DFT (PBEsol) gives Co1 Ni3 Sc4 (P4/mmm) a heat of formation of -0.46 eV/atom.